First-principles data

Sc2Ir5B2Si in P4/mbm
functional: HSE06
density of electronic states g(E) within roughly 0.4 eV on either side of the Fermi level: 0.184 states/eV per atom

Mg4Au3Cu in R-3m, Pd substituting for Au (14-fold site), 1 in 12
functional: WC
density of electronic states g(E) within roughly 0.4 eV on either side of the Fermi level: 0.275 states/eV per atom

AuAgBiSe$_{3}$(010) in P2$_{1}$/m, 6.1 Å film
functional: PBEsol
density of electronic states g(E) within roughly 0.2 eV on either side of the Fermi level: 0.196 states/eV per atom

Ba$_{2}$CaAl$_{2}$P$_{4}$ in C2/m
functional: PBEsol
calculated bandgap: 0.26 eV

palladium selenite (PdSeO$_{3}$), neutral $\mathrm{Pd_{Se}}$ defect in a sheet, 40-atom cell, from the pure elements
functional: PBEsol
formation energy E$_{f}$: 3.04 eV

FePd2Au in P4/mmm, (110) surface, 3.9 Å film
functional: rMS-RPBEl
magnetic moment: 1.02 Bohr magnetons per atom

Ca$_{3}$Cu$_{2}$Al$_{7}$(100) in C2/m, 9.0 Å film
functional: HSE06
electron work function: 3.50 eV

CuSn2GaO4 in C2/m, (100) surface, 5.6 Å film
functional: HSE06
VBM depth below vacuum: 5.26 eV

Sr$_{2}$IrPt$_{3}$Ge$_{4}$ in P$\bar{4}$m2, neutral $\mathrm{Sr_{i}}$ defect, 30-atom cell, from the pure elements
functional: HSE06
remark: doubtful: it includes the strain energy of another functional's geometry
formation energy E$_{f}$: 4.09 eV

fluorite plutonium dioxide
functional: HSE06
remark: doubtful
density of electronic states g(E) within roughly 0.4 eV on either side of the Fermi level: 0.596 states/eV per atom
spin polarization ratio near the Fermi energy: 100 %

ordered MgIn$_{0.5}$Ga$_{0.5}$ in P4/mmm, $\mathrm{Zn_{In}}$ defect, 8.33% Zn
functional: v2-sregTM
remark: doubtful
density of electronic states g(E) within roughly 0.4 eV on either side of the Fermi level: 0.353 states/eV per atom

CaAu$_{3}$Sn$_{3}$(010) in P2$_{1}$/m, 9.4 Å film
functional: vdW-DF2
electron work function: 4.38 eV

IrCo6Ni in P-6m2
functional: PBEsol+DMFT
max. long-lived d moment (PM state): 0.742 μ_B
largest instantaneous d-shell magnetic moment: 1.618 μ_B

Pd$_{5}$Cu$_{4}$(101) in I4/mmm, 6.7 Å film
functional: r²SCAN+SOC
calculated bandgap: 0.00 eV

TiSi$_{2}$C$_{3}$(010) in Imm2, 9.6 Å film
functional: G0W0+BSE
E$_{b}$ (lowest direct exciton): 0.492 eV
energy of the first bright exciton: 0.815 eV

Zr$_{5}$C$_{4}$N in C2/m, $\mathrm{Ge_{C}}$ defect (site 2 of 2), 1 in 12
functional: SG4
density of electronic states g(E) within roughly 0.4 eV on either side of the Fermi level: 0.213 states/eV per atom

ScIn2CrO6 in R3
functional: PBEsol
largest single-site spin moment (m$_{max}$): 2.503 μ_B

Y$_{2}$ScGaN in P4/mmm, neutral $\mathrm{V_{Ga}}$ defect, 30-atom cell
functional: PBEsol
density of electronic states g(E) within roughly 0.4 eV on either side of the Fermi level: 0.681 states/eV per atom

Li$_{2}$CaAg$_{2}$As$_{2}$(10$\bar{1}$1) in R$\bar{3}$m, 11.2 Å film
functional: SCAN+rVV10
EA: 3.40 eV

TiCoGa2, (001) film, about 9 Å thick (on the ordered crystal's own axes)
functional: r2SCAN
density of electronic states g(E) within roughly 0.2 eV on either side of the Fermi level: 0.393 states/eV per atom

SrMgAu(001) in Pnma, 8.9 Å film
functional: r2SCAN
electron work function: 2.47 eV

TiIrGe in Pnma, neutral $\mathrm{V_{Ge}}$ defect, 24-atom cell
functional: r2SCAN
density of electronic states g(E) within roughly 0.4 eV on either side of the Fermi level: 0.542 states/eV per atom

TaVSi$_{2}$As$_{2}$ in P4mm, neutral $\mathrm{v_{Si}}$ defect, 24-atom cell, from the pure elements
functional: HSE06
remark: doubtful: it includes the strain energy of another functional's geometry
formation energy E$_{f}$: 2.24 eV

Sc2Ru3Al in Cmmm
functional: r2SCAN
a: 4.359 Å
lattice constant b: 13.24 Å
length of lattice vector c: 3.174 Å
D$_{calc}$: 7.617 g/cm3
avg. NN distance r$_{NN}$: 2.663 Å
minimum interatomic distance: 2.650 Å